Computed values

Σ3(112) Mo GB with S inserted in cavity 1; r²SCAN (relaxing); segregation energy per defect: -1.33 eV; excess volume: 1.06 Å; specific resistance: 1.394 fΩ m²